HfBrCl (#166)
functional: HSE06+D3
calculated least direct gap: 2.15 eV
density: 7.57 g/cm³
energy above competing phases: 24 meV/atom